Compound	Symmetry	System	Theory	Remark	Result
NaTiS2	P-3m1	-	r2SCAN+SOC	-	density of states within about 0.2 eV of the Fermi energy 0.640 states/eV per atom
MgScAl6	P4/mmm	+0.5% biaxial strain in the (001) plane	revTPSS	-	density of states within about 0.2 eV of the Fermi energy 0.414 states/eV per atom; total energy per atom referenced to zero strain 0.443 meV/atom; mean in-plane stress σ_∥ (positive = tensile) 0.858 GPa
Hf6SnBi2	P-62c	-	DFT-HSE06	-	density of states within about 0.4 eV of the Fermi energy 0.421 states/eV per atom
Li3BiO4	I-43m	-	evGW@r2SCAN	-	calculated lowest direct band-gap energy E_dir 4.043 eV; median optical excitation energy 10.39 eV
Pt5GaAs	P4/mmm	strained +4.5% in shear between [100] and [001]	DFT-r2SCAN	-	density of states within about 0.2 eV of the Fermi energy 0.171 states/eV per atom; total energy per atom referenced to zero strain 7.582 meV/atom; tangential stress 3.393 GPa
Hf4Si2AsS	P-6m2	-	MACE-MPA-0 (machine-learned potential)	-	G_Hill 64.28 GPa; modulus of elasticity (Hill average) 162.3 GPa; elastic stiffness coefficient c11 162.5 GPa; elastic stiffness coefficient c12 63.33 GPa; elastic stiffness coefficient c13 96.66 GPa; elastic stiffness coefficient c33 210.5 GPa
Cd2SnS2Te	I4/mmm	-	PET-MAD-S 1.6 (machine-learned potential)	-	volume 24.6 Å3/atom
Ta2Cr3Fe	R-3m	-	DFT (LDA)	-	density of states within about 0.2 eV of the Fermi energy 1.384 states/eV per atom; spin polarisation in the vicinity of the Fermi level 16.47 %; largest on-site spin moment 1.015 μ_B
Hf4Zn2Ga5	P2/m	-	r2SCAN+SOC	-	density of states within about 0.4 eV of the Fermi energy 0.380 states/eV per atom
Cu2MnHfS4	Fmm2	-	PBEsol+U	doubtful	hole effective mass m_h* harmonically averaged over directions 1.224 m₀
Ti6Ga2Se	Fm-3m	-	SG4	-	bulk modulus K 114 GPa
Ba6MgAu	I4/mmm	-	DFT-r2SCAN	-	volume 50.4 Å3/atom
Cr3GaC2	P63/mmc	uniaxial ε_[11-20] = +1%, ε_⊥ = 0	PET-OMat-S (machine-learned potential)	-	total energy per atom referenced to zero strain 1.009 meV/atom; applied uniaxial stress (σ > 0 for tension) 3.055 GPa
Fe3Al2Ge	P-3m1	-	PET-OMat-S (machine-learned potential)	-	volume 11.8 Å3/atom
YLuTa2N4O2	Fmm2	-	r2SCAN+rVV10	-	median optical excitation energy 5.044 eV
Ag2CuPS4	Fmm2	-	DFT (LDA)	doubtful: it includes the strain energy of another functional's geometry	relative energy vs. I-4 ordering 35.84 meV/atom